Computed values

| compound | case | theory | remark | O 1s binding energy shift in the initial-state approximation, relative to the O mean in the pristine film [eV] | initial-state chemical shift of the O 1s XPS binding energy from the same atom's defect-free value [eV] |
|---|---|---|---|---|---|
| amorphous In-Ga-Zn oxide (In:Ga:Zn = 1:1:2) | O atom (bonded to 1 In and 3 Zn; 3.55 Å from the defect) at interstitial H (charge +1; as a hydroxyl; nearest metals Zn at 2.4 Å, Zn at 2.6 Å, Zn at 2.9 Å, In at 2.9 Å and In at 3.4 Å) | DFT-r2SCAN | not checked against measurements; a learned potential made the glass; without the cell's charged background, about 0.2 eV higher per unit of positive charge; with the core hole its sign may differ | -0.06 | 0.06 |
| InGaZnO4 in the amorphous state | O atom (bonded to 1 In, 1 Ga and 1 Zn; 3.92 Å from the defect) at interstitial H (charge -1; as H on metal; nearest metals Zn at 1.7 Å, Zn at 1.7 Å, Zn at 2.6 Å, Zn at 2.8 Å and Zn at 3.3 Å) | DFT-r2SCAN | not checked against measurements; a learned potential made the glass; usually not the lowest form at this charge; includes a lasting rearrangement of the glass; without the cell's charged background, about 0.2 eV higher per unit of positive charge; with the core hole its sign may differ | 0.10 | 0.21 |